Simulation summary

formula  case  method  remark  result
an O vacancy with added F near the interface of amorphous ZrO2 on amorphous Al2O3  0.9 Å into the amorphous Al2O3 from interface 1  HSE06  one site in one model; the glass itself may hold the carrier; this method missed its lab check  (+1/0) charge transition level above the VBM of amorphous ZrO<sub>2</sub> 4.70 eV
O-deficient site (V_O) with added H close to the a-ZrO<sub>2</sub>/a-SiO<sub>2</sub> interface  distance from interface 1 into the amorphous ZrO<sub>2</sub>: 0.3 Å  HISS  one site in one model; a metastable level in HSE06; the glass itself may hold the carrier; the passivant doesn't stay bonded at the defect; includes a wider rearrangement of the stack; the same calculation in HSE06 missed its lab check  (+3/+2) charge transition level above the VBM of amorphous ZrO<sub>2</sub> 5.22 eV